Computed values

Ac2CeK3Se6 in C2/m, no. 12 / r2SCAN+rVV10 / net magnetization: 0.029 T
GaPt3La2Ge4 in P-4m2, no. 115 / r²SCAN / ε2 at 0.5 eV excluding the intraband (Drude) term: 59 / ε2 at 0.75 eV excluding the intraband (Drude) term: 30 / ε2 at 1 eV excluding the intraband (Drude) term: 21 / ε2 at 1.25 eV excluding the intraband (Drude) term: 21 / ε2 at 1.5 eV excluding the intraband (Drude) term: 19 / ε2 at 2 eV excluding the intraband (Drude) term: 18